* CaS3 (P-421m): r2SCAN meta-GGA net magnetization 0.00 μ_B/atom
* Pb$_3$Bi$_2$Te$_2$S$_4$ (R-3m): r2SCAN+rVV10 net magnetization 0.00 μ_B/atom
* V$_7$Mo (R-3m): r2SCAN meta-GGA net magnetization 0.00 μ_B/atom
* Mg7Zn4SnO12 (P3m1): r2SCANh net magnetization 0.00 μ_B/atom
* ZnGaSnBi$_3$ (Imm2): r2SCAN+rVV10 net magnetization 0.00 μ_B/atom
* Y$_5$ScN$_6$ (C2/m): HSE06 hybrid DFT net magnetization 0.00 μ_B/atom
* ZnGa$_9$As$_9$S (R3m): r2SCAN+rVV10 net magnetization 0.00 μ_B/atom
* CaSnGeO$_5$ (C2/c): r2SCAN meta-GGA net magnetization 0.00 μ_B/atom
* Zr2N (P42/mnm): r2SCAN meta-GGA net magnetization 0.00 μ_B/atom
* YPd (Pm-3m): r2SCAN meta-GGA net magnetization 0.00 μ_B/atom
* hafnium lead nitride Hf3PbN (Pm-3m, #221): r2SCAN meta-GGA net magnetization 0.00 μ_B/atom
* Na2TiTe3 (C2/m): r2SCAN+rVV10 net magnetization 0.00 μ_B/atom
* Ba12V4O19 (C2/m): r2SCAN meta-GGA (remark: the magnetic order is undecided) net magnetization 0.11 μ_B/atom
* PdP4F12 (I-43m): r2SCAN+rVV10 net magnetization 0.00 μ_B/atom
* Cu$_2$ZnSnTe$_2$S$_2$ (C2): r2SCAN+rVV10 net magnetization 0.00 μ_B/atom
* Sr$_4$PtO$_6$ (R-3c): r2SCAN meta-GGA net magnetization 0.00 μ_B/atom